DFT results

InGaAlAs3 (Imm2, #44), biaxial ε∥ = +3%, (100) plane / PET-OMAD-S (machine-learned potential) / volume: 25.6 Å3/atom
ScNbSi2 (Pmc2_1, #26) / GGA-PBE / E_f: -0.73 eV atom⁻¹